When a (100) slab of PtPd3Ni4 in I4/mmm, tetragonal (7.5 Å slab) is calculated with PBEsol, the work function φ is 5.2 eV.

We ran optB86b-vdW on a (010) slab of Fe2HfSi2 in Pbcm, orthorhombic (13.9 Å slab) and found that its work function φ is 4.4 eV.

We ran PBEsol on the (001) surface of Cu6Zn5Ge in P2/m (19.1 Å film) and found that its work function φ is 4.8 eV.

We ran rev-vdW-DF2 on a (110) slab of Sr2Ni3 in Cmce, orthorhombic (6.7 Å slab) and found that its work function φ is 3.0 eV.